| Compound | Case | Theory | Remark | Result |
|---|---|---|---|---|
| CH₃C(CH₃)C(CH₃)CH₃* → CH₃C(CH₂)C(CH₃)CH₃* + H* on Ru(101̄1) | - | optB88-vdW//rev-vdW-DF2 | not checked against measurements | ΔE_r (each adsorbed species calculated separately) -0.46 eV |
| pristine Mo(110) | reaction [C4H9O3P]H* + MoO2Cl2 → [C4H9O3P]MoO2Cl* + HCl at a full inhibitor layer of butylphosphonic acid (bound by BuPO3H2 → PC4H10O3* + ½ H2; 5.9 per nm²), less one molecule per cell,, surface cell area 1.54 nm² | optB88-vdW//r²SCAN+rVV10 | not checked against measurements; the reference layer relaxed to a lower form | energy of the separated products relative to the separated reactants 0.57 eV |
| amorphous HfO₂ with 6.7 OH per 100 Å² of surface | reaction O-H* + HfCl4 → O-HfCl3* + HCl at a full inhibitor layer of butylphosphonic acid (bound by BuPO3H2 + OH* → PC4H10O3* + H2O; 3.3 per nm²), less one molecule per cell,, surface cell area 1.19 nm² | rev-vdW-DF2//r²SCAN+rVV10 | not checked against measurements; one patch of a glass that a learned potential made | energy of the separated products relative to the separated reactants -0.98 eV |
| amorphous SiO₂ with 4.1 OH per 100 Å² of surface | reaction O-[C5H13O2Si]* + HfI4 → O-HfI3* + [C5H13O2Si]I at a full inhibitor layer of trimethoxy(propyl)silane (bound by Si(nPr)(OMe)3 + H* → SiC5H13O2* + CH4O; 2.8 per nm²), surface cell area 1.45 nm² | HSE06-D3(BJ)//r²SCAN+rVV10 | not checked against measurements; one patch of a glass that a learned potential made; the separated products may be too high; the slab has a lower form | energy of the separated products relative to the separated reactants -0.41 eV |